| Compound | Symmetry | System | Method | Lattice contribution to the thermal conductivity along a within one grain of size 100 nm [W/(m K)] | b-axis lattice thermal conductivity of a single 100 nm grain [W/(m K)] | c-axis lattice thermal conductivity of a single 100 nm grain [W/(m K)] |
|---|---|---|---|---|---|---|
| ordered Ba₀.₂₅Ca₀.₇₅Se | P4/mmm | 300 K | r²SCAN+rVV10 | 3.2 | 3.2 | 1.3 |
| BaV₂SiO₈ | P3̄ | 600 K | r2SCAN | 2.1 | 2.1 | 1.0 |